formula  space group  system  method  average DOS within approximately ±0.4 eV of the Fermi level [states/eV per atom]
Hf2Zr2N3  #2  point defect S_{N} (next to 2 Hf and 4 Zr), substitution level 1/12  OFR2  0.395
BaIn2Sb  #99  point defect Sn_{In}, substitution level 1/16  r2SCAN meta-GGA  0.299